Simulation summary

At the r²SCAN level, Au1 La2 Pt1 (#160) shows a room-temperature resistivity of 37.6 micro-ohm cm.

At the GGA-PBEsol level, Al5 Rh4 Ti1 (#123) (using the Rh₄CuAl₅ cell parameters) shows a room-temperature resistivity of 14.8 micro-ohm cm.

At the GGA-PBEsol level, Ta2 Ti1 W3 (#65) shows a room-temperature resistivity of 13.2 micro-ohm cm.

At the GGA-PBEsol level, PtPdNi2Si2 (P3m1) shows a room-temperature resistivity of 14.0 micro-ohm cm.

At the GGA-PBEsol level, Al2 C1 O1 Sc6 (#225) shows a room-temperature resistivity of 22.2 micro-ohm cm.

According to GGA-PBEsol, PtSb2 (Fm-3m) has a room-temperature resistivity of 14.3 micro-ohm cm.

According to r²SCAN, Ag4 In1 Sr1 (#216) has a room-temperature resistivity of 21.6 micro-ohm cm.

At the r²SCAN level, PtPdAgIn (Pmmm) shows a room-temperature resistivity of 8.9 micro-ohm cm.

According to r²SCAN, Ge1 Nb5 (#65) has a room-temperature resistivity of 46.7 micro-ohm cm.

At the GGA-PBEsol level, W2MoAl (P42/mmc) shows a room-temperature resistivity of 20.5 micro-ohm cm.

According to GGA-PBEsol, Mo4 Nb1 Ta1 W2 (#123) has a room-temperature resistivity of 5.4 micro-ohm cm.

At the r²SCAN level, Cu1 Pt2 Y2 (#71) shows a room-temperature resistivity of 26.7 micro-ohm cm.

According to r²SCAN, Al1 Cu2 Mg2 (#71) (using the Mg₂Pd₂Al cell parameters) has a room-temperature resistivity of 8.5 micro-ohm cm.

According to r²SCAN, Lu3SnC (Pm-3m) (on the lattice of Sc3SnC) has a room-temperature resistivity of 21.5 micro-ohm cm.

At the r²SCAN level, As3 S1 Sc4 (#65) shows a room-temperature resistivity of 16.7 micro-ohm cm.

At the GGA-PBEsol level, TiCu2Ga (F-43m) shows a room-temperature resistivity of 25.2 micro-ohm cm.